[HSE06+D3] chalcopyrite copper aluminum disulfide: net magnetic moment = 0.00 μB/atom
[r2SCAN] Na2HgO2 [I4/mmm]: net magnetic moment = 0.00 μB/atom
[r2SCAN+rVV10] Na2Ga2GeS6 [Fdd2]: net magnetic moment = 0.00 μB/atom
[r2SCAN] Fe7Al3 [R-3m]: net magnetic moment = 1.71 μB/atom
[r2SCAN] MgCdZn2S4 [I-4]: net magnetic moment = 0.00 μB/atom
[r2SCAN] Si2BAs [I-42d]: net magnetic moment = 0.00 μB/atom
[HSEsol] PbTi2O6 [Pbcn]: net magnetic moment = 0.00 μB/atom
[r2SCAN] K2SO3 [P-3m1]: net magnetic moment = 0.00 μB/atom